Crystal & System & Method & Remark & Slab valence band maximum (VBM) including surface states, relative to vacuum, before reaction [eV] & pre-reaction lowest unoccupied energy level of the slab with respect to vacuum [eV] & Vacuum-aligned highest occupied level of the product slab, free of gaseous products [eV] & Lowest unoccupied eigenvalue of the reacted slab, referenced to the vacuum level, with no gas-phase products present [eV] \\
\hline
H-covered Si(111) with one adatom bound to each topmost Si & etch step (*Si)2SiBr2 → the surface without it + SiBr2(g) (SiBr2 leaving; once the site has reacted with 1 HBr), A_cell = 1.15 nm² & r2SCAN+rVV10 & its k-points omit Γ, so the gap may be too wide & -5.39 & -3.91 & -5.02 & -4.26 \\
TMS-functionalized amorphous SiO2 with 2.1 O-TMS groups/nm² and 2.1 OH groups/nm² & etch step (*O)3Si(OH) + HF(g) + H2O(g) → (*O)2SiF(OH) + *OH + H2O(g) (HF breaking the Si-O back bond, with H2O as the proton's relay), Si site with initial Si-O bond lengths of 1.60, 1.61, 1.62 and 1.65 Å, cleavage of the 1.61 Å bond, 1.45 nm² surface cell & r2SCAN+rVV10 & one patch of a glass that a learned potential made; one site of one small amorphous model & -7.00 & -1.40 & -6.95 & -1.34 \\